Simulation summary

Task: estimate the PBEsol on r2SCAN+rVV10 geometries result for a free-standing (011) slab of polar orthorhombic (Pca21) Hf0.5Zr0.5O2 with 8 cation layers (polar c axis, layer-by-layer Hf/Zr ordering, OH⁻ and H⁺ adsorbed on the positive and negative faces respectively, each at 2 per 37 Å²) (remark: not checked against measurements).
Answer: relative energy of the parent bulk polymorph, referenced to bulk monoclinic P21/c 55.2 meV per cation

Task: estimate the HSE06 on r2SCAN+rVV10 geometries result for a vacuum-separated ZrO2 (100) slab containing 6 cation planes and constructed from the tetragonal structure (space group P42/nmc) (hkl relative to a 3.6 Å × 3.6 Å × 5.2 Å cell, unpassivated) (remark: not checked against measurements).
Answer: relative energy of the parent bulk polymorph, referenced to bulk monoclinic P21/c 95.3 meV per cation

Q: What does r2SCAN on r2SCAN+rVV10 geometries give for a vacuum-separated HfO2 (110) slab containing 6 cation planes and constructed from the tetragonal structure (space group P42/nmc) (clean surfaces, (2×1) surface unit cell, relaxed under symmetry constraints, indices of the 3.6 × 3.6 × 5.2 Å bulk cell) (remark: not checked against measurements)?
A: The relative energy of the parent bulk polymorph, referenced to bulk monoclinic P21/c is 147.5 meV per cation.